At the ωB97M-V/SMD//B3LYP-D4 level, SiH<sub>2</sub>(OH)-GeH<sub>3</sub> (SiGe cluster model) + HF + H<sub>3</sub>O⁺ at TS1 of aqueous Si-Ge bond cleavage (3 further explicit waters, etchant at 1 mol/L, its parts already together, associative path; at this point: Si-F forms and H transfer) shows a Wiberg bond order between the central Si and the leaving Ge of 0.87, a q<sub>IAO</sub>(central Si) of 0.99 e, a q<sub>IAO</sub>(leaving Ge) of 0.08 e and a WBI of the forming Si–F bond of 0.22.
At the ωB97M-V/SMD//B3LYP-D4 level, the first intermediate in the aqueous cleavage of the Si-Ge bond of Si(OH)-Ge at a corner of a ten-atom cage cut from silicon and capped with H, as on a (111) face, with Si elsewhere (a cluster model of SiGe) by HF2⁻ (3 further explicit waters, etchant at 1 mol/L, associative path; at this point: adduct) shows a Wiberg bond order between the central Si and the leaving Ge of 0.66, a q<sub>IAO</sub>(central Si) of 0.87 e, a q<sub>IAO</sub>(leaving Ge) of -0.15 e and a Si-F WBO (newly formed bond) of 0.38.